Q: What does PBEsol give for V(Ca)[0] in CaAuAs (space group P6₃mc) (supercell of 24 atoms)?
A: The calculated occupied-unoccupied gap is 0.000 eV.

Task: estimate the r²SCAN result for In₅Al₂N₃As₄ (space group R3m).
Answer: formation energy per atom -0.15 eV/atom